First-principles data

* Pd2NaK3F9 [P-3m1, #164]: r²SCAN electron band mass 7.40 m₀
* YBr2F [P63/mmc, #194]: r²SCAN+rVV10 electron band mass 1.00 m₀
* CaRbBrCl2 [P4/mmm, #123]: r²SCAN+rVV10 electron band mass 0.41 m₀
* C14H20FNOS [P21]: r²SCAN+rVV10 electron band mass 5.80 m₀
* CrCuCsCl6 [C2, #5]: r²SCAN+U+rVV10 electron band mass 25.00 m₀
* C6H5IO [P212121]: r²SCAN+rVV10 electron band mass 4.20 m₀
* Tl5Te2Cl [I4/mcm, #140]: r²SCAN+rVV10 electron band mass 0.27 m₀
* MgCu2SiSe2S2 [C2, #5]: r²SCAN electron band mass 0.23 m₀
* In2Ba4Te2Se5 [P4/mbm, #127]: r²SCAN+rVV10 electron band mass 2.20 m₀
* C10H10N2O4 [P-1]: r²SCAN+rVV10 electron band mass 4.60 m₀
* NbGd3O7 [P-1, #2]: r²SCAN electron band mass 2.10 m₀
* CrSr2BaF8 [P-1, #2]: r²SCAN+U electron band mass 25.00 m₀
* Zn2MgCs2S4 [C2/m, #12]: r²SCAN+rVV10 electron band mass 0.53 m₀
* Ag2TmTbO4 [P-3m1, #164]: r²SCAN electron band mass 0.60 m₀
* C8H9F2N3O4 [P21, #4]: r²SCAN+rVV10 electron band mass 34.00 m₀
* ordered Rb0.5Na1.5Ga2Se3 [C2/m, #12]: r²SCAN+rVV10 electron band mass 0.24 m₀
* IrNaK2Cl6 [I4/m, #87]: r²SCAN+rVV10 electron band mass 1.10 m₀
* C6H14O5 [P21, #4]: r²SCAN+rVV10 electron band mass 3.20 m₀
* BaSb2Se4 [Cmcm, #63]: r²SCAN+rVV10 electron band mass 0.24 m₀
* CuSrLi3N2 [I41md, #109]: r²SCAN electron band mass 0.36 m₀
* Cr2LiSbO6 [R3, #146]: r²SCAN+U electron band mass 1.80 m₀
* Li2OHAt [Pnma, #62]: r²SCAN electron band mass 0.35 m₀
* CeBaK2S4 [Imma, #74]: r²SCAN+rVV10 electron band mass 23.00 m₀
* C36H22F10 [P-1, #2]: r²SCAN+rVV10 electron band mass 2.70 m₀
* MgZnPdO4 [Imma]: r²SCAN electron band mass 0.75 m₀
* Co3PaO6 [P-1]: r²SCAN+U electron band mass 2.40 m₀
* GaGeBr [Cmcm, #63]: r²SCAN+rVV10 electron band mass 0.12 m₀
* IrK2H6 [Fm-3m, #225]: r²SCAN electron band mass 6.00 m₀
* ordered Cs0.5Rb0.375Na0.125Cl [R-3m, #166]: r²SCAN+rVV10 electron band mass 0.44 m₀
* C4H11ClSi [Pna21]: r²SCAN+rVV10 electron band mass 1.50 m₀
* Y4N2Se2S [C2/m, #12]: r²SCAN electron band mass 0.98 m₀
* BaWO6Se [P21/c, #14]: r²SCAN electron band mass 2.20 m₀